Compound  Space group  Method  Result
GaMg2SrSi  I4mm  r2SCAN meta-GGA  resistivity times mean free path along worst axis 38.9 ×10⁻¹⁶ Ω m²
AlNi12Ti3  P4/mmm  r2SCAN meta-GGA  resistivity times mean free path along worst axis 40.6 ×10⁻¹⁶ Ω m²; spin polarisation of current 4 %
InAu2Y  P6_3/mmc  r2SCAN meta-GGA  resistivity times mean free path along worst axis 18.4 ×10⁻¹⁶ Ω m²
Hf2V3Mo  R-3m  r2SCAN meta-GGA  resistivity times mean free path along worst axis 12.4 ×10⁻¹⁶ Ω m²; spin polarisation of current 2 %
Sc6CuI10  P-1  r2SCAN+rVV10  resistivity times mean free path along worst axis 111 ×10⁻¹⁶ Ω m²
AuMn2C  R-3m  r2SCAN meta-GGA  resistivity times mean free path along worst axis 84.0 ×10⁻¹⁶ Ω m²
InYSr  P4/nmm  r2SCAN meta-GGA  resistivity times mean free path along worst axis 74.9 ×10⁻¹⁶ Ω m²
In4Cu2La3  C2/m  r2SCAN meta-GGA  resistivity times mean free path along worst axis 37.4 ×10⁻¹⁶ Ω m²; spin polarisation of current 21 %
ordered Ba0.75Ca0.25Al2  R3m  r2SCAN meta-GGA  resistivity times mean free path along worst axis 18.1 ×10⁻¹⁶ Ω m²
AgCu4Sr2Ge3  P-4m2  r2SCAN meta-GGA  resistivity times mean free path along worst axis 51.7 ×10⁻¹⁶ Ω m²
Zn8Pt2Rh  Immm  r2SCAN meta-GGA  resistivity times mean free path along worst axis 23.3 ×10⁻¹⁶ Ω m²
In3AgLa3Ge2  P-62m  r2SCAN meta-GGA  resistivity times mean free path along worst axis 30.8 ×10⁻¹⁶ Ω m²
Zn7Ag2La3  R-3m  r2SCAN meta-GGA  resistivity times mean free path along worst axis 18.0 ×10⁻¹⁶ Ω m²
parkerite-type Bi2Pd3Se2  -  r2SCAN meta-GGA  resistivity times mean free path along worst axis 34.3 ×10⁻¹⁶ Ω m²
TaVSi  P4/nmm  r2SCAN meta-GGA  resistivity times mean free path along worst axis 14.1 ×10⁻¹⁶ Ω m²
Pd5ZnS  P4/mmm  r2SCAN meta-GGA  resistivity times mean free path along worst axis 27.7 ×10⁻¹⁶ Ω m²